DFT results

Calculations on BaIn₂Te₄ in Cccm, #66 with HSE06 with spin–orbit coupling yield a conductivity-to-relaxation-time ratio (undoped, a direction, 900 K) of 0.0012 ×10¹⁸ per Ω m s, a b-axis electrical conductivity per relaxation time σ/τ of the undoped material at 900 K of 0.00072 ×10¹⁸ per Ω m s and an undoped conductivity σ along lattice vector c divided by scattering time τ at 900 K of 0.00074 ×10¹⁸ per Ω m s.
Calculations on Ag₂CuTaTe₄ in P4̄2m, #111 with r2SCAN with spin–orbit coupling yield an intrinsic conductivity normalised by the relaxation time τ at 600 K of 4.8e-05 ×10¹⁸ per Ω m s and an intrinsic conductivity normalised by the relaxation time τ at 900 K of 0.0047 ×10¹⁸ per Ω m s.
With HSE06 with spin–orbit coupling, we obtain for Ag₂GeHgSTe₃ in Cm, #8 an intrinsic conductivity normalised by the relaxation time τ at 300 K of 4e-06 ×10¹⁸ per Ω m s, an intrinsic conductivity normalised by the relaxation time τ at 600 K of 0.0057 ×10¹⁸ per Ω m s and an intrinsic conductivity normalised by the relaxation time τ at 900 K of 0.095 ×10¹⁸ per Ω m s.
With HSE06 with spin–orbit coupling, we obtain for beta-As2Te3 in R-3m a conductivity-to-relaxation-time ratio (undoped, a direction, 300 K) of 0.0032 ×10¹⁸ per Ω m s, a conductivity-to-relaxation-time ratio (undoped, a direction, 600 K) of 0.36 ×10¹⁸ per Ω m s, a conductivity-to-relaxation-time ratio (undoped, a direction, 900 K) of 2.4 ×10¹⁸ per Ω m s, an undoped conductivity σ along lattice vector c divided by scattering time τ at 300 K of 0.0016 ×10¹⁸ per Ω m s, an undoped conductivity σ along lattice vector c divided by scattering time τ at 600 K of 0.18 ×10¹⁸ per Ω m s and an undoped conductivity σ along lattice vector c divided by scattering time τ at 900 K of 1.2 ×10¹⁸ per Ω m s.
With HSE06 with spin–orbit coupling, we obtain for BeNaSb in P6₃/mmc, #194 an intrinsic conductivity normalised by the relaxation time τ at 900 K of 0.0055 ×10¹⁸ per Ω m s.
Calculations on Ba₄OSn₂ in P2₁/m, #11 with HSE06 with spin–orbit coupling yield an intrinsic conductivity normalised by the relaxation time τ at 300 K of 4.2 ×10¹⁸ per Ω m s, an intrinsic conductivity normalised by the relaxation time τ at 600 K of 7.8 ×10¹⁸ per Ω m s and an intrinsic conductivity normalised by the relaxation time τ at 900 K of 11 ×10¹⁸ per Ω m s.
Calculations on CuInSeS in I212121 with r2SCAN with spin–orbit coupling (remark: The undoped crystal's own electrons and holes change the coefficient by 10 μV/K or more up to 10¹⁸ per cm³ at 300 K, up to 10¹⁹ at 600 K and up to 10²⁰ at 900 K, and the second set's often at heavier doping and lower temperature too. Those values, of which some even have their sign reversed, hang on the gap, and on giving electrons and holes the same relaxation time. r2SCAN usually makes a gap too narrow. HSE06 gives these bands a gap of 0.97 eV) yield a conductivity-to-relaxation-time ratio (undoped, a direction, 300 K) of 0.035 ×10¹⁸ per Ω m s, a conductivity-to-relaxation-time ratio (undoped, a direction, 600 K) of 0.55 ×10¹⁸ per Ω m s, a conductivity-to-relaxation-time ratio (undoped, a direction, 900 K) of 1.7 ×10¹⁸ per Ω m s, a b-axis electrical conductivity per relaxation time σ/τ of the undoped material at 300 K of 0.038 ×10¹⁸ per Ω m s, a b-axis electrical conductivity per relaxation time σ/τ of the undoped material at 600 K of 0.60 ×10¹⁸ per Ω m s and a b-axis electrical conductivity per relaxation time σ/τ of the undoped material at 900 K of 1.8 ×10¹⁸ per Ω m s.
With r2SCAN with spin–orbit coupling, we obtain for NdOPZn in R3̄m, #166 a conductivity-to-relaxation-time ratio (undoped, a direction, 900 K) of 0.0023 ×10¹⁸ per Ω m s and an undoped conductivity σ along lattice vector c divided by scattering time τ at 900 K of 0.00039 ×10¹⁸ per Ω m s.
Calculations on ordered Sc₂Te₂.₅S₀.₅ in C2/m, #12 with r2SCAN with spin–orbit coupling (remark: The undoped crystal's own electrons and holes change the coefficient by 10 μV/K or more up to 10²¹ per cm³ at 300 K, up to 10²¹ at 600 K and up to 10²¹ at 900 K, and the second set's often at heavier doping and lower temperature too. Those values, of which some even have their sign reversed, hang on the overlap, and on giving electrons and holes the same relaxation time. r2SCAN can close a real gap) yield an intrinsic conductivity normalised by the relaxation time τ at 300 K of 42 ×10¹⁸ per Ω m s, an intrinsic conductivity normalised by the relaxation time τ at 600 K of 44 ×10¹⁸ per Ω m s and an intrinsic conductivity normalised by the relaxation time τ at 900 K of 47 ×10¹⁸ per Ω m s.
Calculations on SrLaAsTe in R3m with HSE06 with spin–orbit coupling yield a conductivity-to-relaxation-time ratio (undoped, a direction, 600 K) of 0.00011 ×10¹⁸ per Ω m s, a conductivity-to-relaxation-time ratio (undoped, a direction, 900 K) of 0.0078 ×10¹⁸ per Ω m s, an undoped conductivity σ along lattice vector c divided by scattering time τ at 600 K of 0.00010 ×10¹⁸ per Ω m s and an undoped conductivity σ along lattice vector c divided by scattering time τ at 900 K of 0.0078 ×10¹⁸ per Ω m s.
Calculations on CaCuSb in P6₃/mmc, #194 with HSE06 with spin–orbit coupling yield a conductivity-to-relaxation-time ratio (undoped, a direction, 300 K) of 0.43 ×10¹⁸ per Ω m s, a conductivity-to-relaxation-time ratio (undoped, a direction, 600 K) of 2.9 ×10¹⁸ per Ω m s, a conductivity-to-relaxation-time ratio (undoped, a direction, 900 K) of 6.6 ×10¹⁸ per Ω m s, an undoped conductivity σ along lattice vector c divided by scattering time τ at 300 K of 0.11 ×10¹⁸ per Ω m s, an undoped conductivity σ along lattice vector c divided by scattering time τ at 600 K of 0.85 ×10¹⁸ per Ω m s and an undoped conductivity σ along lattice vector c divided by scattering time τ at 900 K of 2.2 ×10¹⁸ per Ω m s.
Calculations on Zn2Si2As3P in C2 with HSE06 with spin–orbit coupling yield an intrinsic conductivity normalised by the relaxation time τ at 900 K of 0.00014 ×10¹⁸ per Ω m s.